Simulation summary

## Cl1 O3 Rb1 U1 (No. 11)
HSE results
computed E_gap: 3.81 eV